First-principles data

Q: What does optB88-vdW//r2SCAN+rVV10 give for the reaction InCp → In* + C5H5* (InCp = (cyclopentadienyl)indium) on bare TiN(100) (1.16 nm² cell) (remark: r2SCAN+rVV10 missed its lab check on barriers; a lower path may exist)?
A: The transition-state energy (relative to the separated reactants) is -0.38 eV.

Q: What does rev-vdW-DF2//r2SCAN+rVV10 give for the reaction [C2H3O2]* + HfCp2Cl2 → Cl* + [C2H3O2]Hf(C5H5)2Cl (HfCp2Cl2 = dichlorobis(cyclopentadienyl)hafnium) at a full inhibitor layer of acetic acid (bound by AcOH + OH* → C2H3O2* + H2O; 3.4 per nm²), less one molecule per cell, on amorphous SiO2 with 4.1 OH/nm² (1.45 nm² cell) (remark: not checked against measurements; one patch of a glass that a learned potential made; the slab has a lower form)?
A: The transition-state energy (relative to the separated reactants) is 1.48 eV, the activation barrier (from the adsorbed state) is 2.36 eV, the reaction energy (from the separated reactants to the adsorbed products) is -0.17 eV and the reaction energy (from the separated reactants to the separated products) is 0.40 eV.

Q: What does HSE06-D3(BJ)//r2SCAN+rVV10 give for the reaction NH2* + FC6H4NH2 → C6H5FN* + NH3 on amorphous Si3N4 film surface with NH2 and NH site densities of 4.3 and 4.3 nm⁻², respectively (1.16 nm² cell) (remark: r2SCAN+rVV10 missed its lab check on barriers; its edge-sharing tetrahedra may be unusually reactive; one patch of a glass that a learned potential made; the slab has a lower form)?
A: The transition-state energy (relative to the separated reactants) is 0.83 eV.

Task: estimate the HSE06-D3(BJ)//r2SCAN+rVV10 result for the reaction [C6H13S]* + Mo(CO)6 → [C6H13S]Mo(CO)5* + CO at a full inhibitor layer of hexanethiol (bound by HexSH + OH* → C6H13S* + H2O; 4.5 per nm²), less one molecule per cell, on amorphous Al2O3 with 7.2 OH per nm² (1.11 nm² cell) (remark: not checked against measurements; one patch of a glass that a learned potential made; the slab has a lower form).
Answer: transition-state energy (relative to the separated reactants) 1.88 eV, activation barrier (from the adsorbed state) 2.46 eV, reaction energy (from the separated reactants to the adsorbed products) 0.84 eV and reaction energy (from the separated reactants to the separated products) 0.85 eV

Q: What does rev-vdW-DF2//r2SCAN+rVV10 give for the reaction [C2H5O]* + Hf(NMe2)4 → NMe2* + [C2H5O]Hf(NMe2)3 (Hf(NMe2)4 = tetrakis(dimethylamido)hafnium) at a full inhibitor layer of ethanol (bound by EtOH → C2H5O* + ½ H2; 5.9 per nm²), less one molecule per cell, on bare Mo(110) (1.54 nm² cell) (remark: not checked against measurements; the reference layer relaxed to a lower form; the top may be a constrained point on the way into the layer)?
A: The transition-state energy (relative to the separated reactants) is 2.14 eV.

Q: What does rev-vdW-DF2//r2SCAN+rVV10 give for the reaction Ru(EtCp)2 → C14H17Ru* + H* (by C-H scission; Ru(EtCp)2 = bis(ethylcyclopentadienyl)ruthenium) at a full inhibitor layer of methanesulfonic acid (bound by MeSO3H → CH3SO3* + ½ H2; 5.7 per nm²) on bare Ru(0001) (1.57 nm² cell) (remark: not checked against measurements; an inhibitor lifts off the surface, over an unknown barrier; includes a rearrangement of the surface; the inhibitors move aside, over an unknown barrier)?
A: The transition-state energy (relative to the separated reactants) is 1.36 eV, the activation barrier (from the adsorbed state) is 2.04 eV and the shift of the transition-state energy by the inhibitor (inhibited less uninhibited surface, each at its best site) is 3.19 eV.

Task: estimate the r2SCAN+rVV10 result for the reaction Mo(NMe2)4 → C8H23MoN4* + H* (by C-H scission; Mo(NMe2)4 = tetrakis(dimethylamido)molybdenum) on W(110) (clean surface) (1.13 nm² cell) (remark: this method missed its lab check on barriers; other bonds change too).
Answer: transition-state energy (relative to the separated reactants) -4.39 eV